Computed values

Q: What does rev-vdW-DF2 give for the band of the rock of CH3 bonded to Si (the 3rd highest in wavenumber of 3 such; one mode per cell) at the reacting site after the step O-H* + SiMe3(NMe2) → O-SiMe3* + HNMe2 on dried amorphous SiO2 surface exposing strained silicon atoms and bearing 1.4 free OH groups per square nanometer (slab model with a cell area of 1.5 nm²) (remark: not checked against measurements; one small patch, and a learned potential made the glass; the product may have lower forms)?
A: The infrared band strength per cell for out-of-plane polarisation is 0.5 km/mol.

Q: What does rev-vdW-DF2 give for the band of the antisymmetric B-H stretch of BH2 bonded to C and Si (one mode per cell) at the reacting site after the step BH3(g) → BH2* + H* (at the two atoms of one dimer (bare Si and bare C)) on adsorbate-free Si(001)-(2x1) (slab model with a cell area of 2.4 nm²) (remark: not checked against measurements; the product may have lower forms)?
A: The infrared band strength per cell for out-of-plane polarisation is 0.0 km/mol.